With DFT (r2SCAN), we obtain for ZnNi2Pt (I-4m2, no. 119) a lowest optical phonon at the zone centre (negative if imaginary) of 147.8 cm⁻¹.